{"formula": "one silver atom adsorbed on a 1T-phase PtS2 monolayer", "xc": "r2SCAN+rVV10", "remark": "may depend on the cell and k-mesh", "distance to the nearest S atom (at the easiest hop's saddle) [Å]": 2.55, "height above the clean surface's outermost atom (at the easiest hop's saddle) [Å]": 1.79, "Bader charge (at the easiest hop's saddle) [e]": 0.42, "magnitude of its Hirshfeld spin moment (at the easiest hop's saddle) [μB]": 0.12}